Calculations on InAl3AsSb3 (space group R3m) with PBEsol yield a volume of 29.0 Å³ per atom.